First-principles data

Task: estimate the DFT-LDA result for a (0 1 0) slab of barium silicide (BaSi2) (C2/m) (film thickness 10.4 Å).
Answer: calculated VBM–CBM gap 0.00 eV
As measured, bulk BaSi2 (phase not stated) has a band gap of 1.3 eV (indirect, approximate).

Task: estimate the r2SCAN meta-GGA result for the neutral Ni vacancy (VNi) in Co2PdNi (P-6m2) (simulation box of 36 atoms).
Answer: density of electronic states g(E) within roughly 0.4 eV on either side of the Fermi level 0.974 states/eV per atom, spin polarization near EF -68.70 % and largest local magnetic moment (spin contribution) 2.106 μB

Q: What does GGA-PBEsol give for KNOF2 (Pnma)?
A: The ΔEf is -1.41 eV per atom.

Q: What does WC give for a (0 1 0) slab of WRu6Al5 (Cmmm) (film thickness 6.3 Å)?
A: The density of electronic states g(E) within roughly 0.2 eV on either side of the Fermi level is 0.736 states/eV per atom.

Task: estimate the r2SCAN meta-GGA result for the (110) surface of SnSi3C2Ge2 (Fmm2) (12.3 Å film).
Answer: calculated direct band gap 0.396 eV

Q: What does r2SCAN-L give for ZrWO4 (I4_1/amd)?
A: The density of electronic states g(E) within roughly 0.4 eV on either side of the Fermi level is 0.675 states/eV per atom.

Task: estimate the HSE06 hybrid DFT result for Mg-site Ag (AgMg) in chalcopyrite magnesium germanium diphosphide (1 of 10 replaced).
Answer: calculated largest eigenvalue gap in the neighborhood of the Fermi level 1.339 eV, calculated energy of the lowest unoccupied state relative to the highest occupied state 0.217 eV, M_tot per cell 1 μB and largest local magnetic moment (spin contribution) 0.136 μB
In the lab, undoped MgGeP2 (sphalerite, F-43m) shows a band gap of 2.0 eV.

Q: What does r2SCAN meta-GGA give for Pt4Ni (I4/m)?
A: The volume per atom is 14.5 Å³ per atom.